Calculated properties

- SrSnN2 (space group R-3m): r2SCAN meta-GGA optical dielectric constant calculated with r2SCAN 7.11